DFT results

Within MACE-MPA-0 (machine-learned potential), MnRh2Al3 (P4/mmm) ((110) plane strained biaxially by +3%) is found to have a lowest optical phonon frequency at Γ (imaginary shown as negative) of 80.59 1/cm.
Sc3In2GaN6 (P3m1) was studied in evGW@r²SCAN, where its theoretical energy band gap equals 2.34 eV.